First-principles data

Al4GaN2As3 (R3m, No. 160), +0.75% (0001) biaxial strain by LDA -> volume 17.3 Å³/atom
Bi2O2Te (I4/mmm, No. 139), uniaxially strained by +3% along [001] by HSE06 (remark: without LO-TO splitting) -> highest zone-center phonon 403 cm-1